Calculated properties

formula & symmetry & functional & net magnetic moment μ [μB/atom] \\
\hline
Sn3O5Te & P-62m & r2SCAN+rVV10 & 0.00 \\